First-principles data

## Ta (Im-3m)
SevenNet-0 (machine-learned potential) results
Voigt–Reuss–Hill shear modulus: 10.81 GPa
Hill Young's modulus E_H: 31.84 GPa
elastic modulus C11: 227.3 GPa
elastic modulus C12: 183.4 GPa
elastic modulus C44: 6.44 GPa
experiment: shear modulus 69.2 GPa (bcc, polycrystal, 298 K), Young's modulus 185 GPa (bcc, 293 K), C11 267 GPa (bcc), C12 157 GPa (bcc), C44 82.6 GPa (cubic, single crystal, 298 K)

## BaCdSbF (P4/nmm)
TPSS results
calculated band gap: 0.34 eV

## β-GaAlO3 (C2/m), under biaxial strain of -1.2% in the (010) plane
DFT (PBE) results
m_e*: 0.32 mₑ

## TaTiV2O8 (Cm)
MACE-MPA-0 (machine-learned potential) results
Voigt–Reuss–Hill shear modulus: 52.62 GPa
Hill Young's modulus E_H: 141.3 GPa